DFT results

1. InTe in Fm-3m, (311) surface: r²SCAN+rVV10 WF 4.48 eV